Simulation summary

| Compound | Symmetry | Case | Functional | Result |
|---|---|---|---|---|
| HfO2: monoclinic HfO2 with 1 F, 1 La and 1 O added, and 1 Hf removed, in charge state −2, structure aca6ce | - | - | PBEsol | net change in energy since the start 0.32 eV |
| Ba2PdO2Cl2 | I4/mmm | (001) surface | r2SCAN+rVV10 | surface formation energy 0.29 J/m² |